Computed values

- NiRb2H4, (100) slab, about 9 Å thick, orientation given in the ordered crystal's axes, with fluorine in place of the outermost hydrogen: HSE06 hybrid DFT electron affinity 1.83 eV